At the r2SCAN level, a freestanding sheet of W₂S₂SeTe (remark: doubtful) shows an electron affinity of 4.09 eV.

At the revTPSS level, a freestanding sheet of AgAs₂BiSe₆ (remark: doubtful) shows an electron affinity of 4.84 eV.

At the vdW-DF-C09 level, a freestanding sheet of indium(II) selenide (uniaxial strain of +0.8% parallel to the shortest primitive vector) shows an electron affinity of 4.38 eV.

At the HSE06@PBE level, a sheet of HfSn2S6 (+1.2% biaxial strain in its plane) shows an electron affinity of 5.37 eV.

According to HLE17, a freestanding sheet of NbSe₂Cl₂ (uniaxial strain εyy = -1%, y in-plane and ⊥ shortest lattice vector) has an electron affinity of 5.44 eV.

According to PBEsol+D3(BJ), a sheet of SnZnSe2 (+3.6% biaxial strain in its plane) (remark: doubtful) has an electron affinity of 4.45 eV.